{"formula": "AlMo3", "sg": "Pm-3n", "case": "vacancy-mediated chromium diffusion, on Mo's site, paired with a vacancy of Mo", "xc": "optB86b-vdW on r²SCAN geometries", "magnetic moment of Cr at the transition state [μB]": 0}